DFT results

A (110) film of CrZn4 (about 13 Å thick ({210} on the underlying cubic axes), with Ag for the outermost Zn) was studied in HSE06, where its calculated band gap equals 0.00 eV.
The (100) surface of YIrPtSi2 in P4/nmm (4.1 Å film) was studied in HSE12, where its calculated band gap equals 0.00 eV.
Within HSE06, a (010) slab of Mn2TiS4 in Cm (6.4-Å-thick slab) (remark: doubtful) is found to have a calculated band gap of 0.28 eV.
WMo2Ge4Si2 in Fmm2 was studied in r2SCAN, where its calculated band gap equals 0.00 eV.
A (010) slab of Fe2CoNi3 in Cmmm (20.9-Å-thick slab) was studied in r2SCAN+rVV10, where its calculated band gap equals 0.00 eV.
Within r2SCAN, the (311) surface of RhIn2 in Fm-3m (11.4 Å film) is found to have a calculated band gap of 0.00 eV.
Within LDA, TiTa2Ge3Si3 in C2 is found to have a calculated band gap of 0.00 eV.
The (10-10) surface of SrCa2O3 in P-3m1 (6.0 Å film) was studied in HSE06, where its calculated band gap equals 1.53 eV.